Simulation summary

| crystal | case | theory | remark | result |
|---|---|---|---|---|
| a-In-Ga-O (cation ratio In:Ga = 1:2) | O atom (bonded to 2 In and 2 Ga; 4.00 Å from the defect) at interstitial H (charge -1; as H on metal; nearest metals In at 1.8 Å, Ga at 2.3 Å, Ga at 2.5 Å, In at 3.0 Å and In at 3.1 Å) | r2SCAN | such values missed their lab check; a learned potential made the glass; usually not the lowest form at this charge | NQCC C_Q for ¹⁷O -2.98 MHz; asymmetry η_Q of the quadrupole coupling tensor 0.79 |
| a-In-Zn-O (cation ratio In:Zn = 1:1) | O atom (bonded to 3 In and 1 Zn; 3.05 Å from the defect) at an O vacancy holding one H (charge +1; as H on metal; the missing O was bonded to 3 In; nearest metals In at 1.9 Å, In at 2.3 Å, In at 2.6 Å, Zn at 3.3 Å and Zn at 3.3 Å) | LAK on r2SCAN geometries | such values missed their lab check; a learned potential made the glass; includes a lasting rearrangement of the glass | NQCC C_Q for ¹⁷O -2.30 MHz |